HSE06@PBE predicts that cubic Na2MoO4 (-1% uniaxial strain parallel to [001]) has a computed smallest direct gap of 6.359 eV. Experiment gives unstrained Na2MoO4 (Fd-3m) an optical gap of 4.57 eV (absorption edge from [F(R)hv]^2 plot, UV-Vis diffuse reflectance).